First-principles data

ωB97M-V//ωB97X-D3(BJ) run on gaseous Rh(O)H, name: hydridooxorhodium (remark: a ground state's spin is unsure) finished: change in the anion's energy on relaxing from the neutral's geometry = -0.10 eV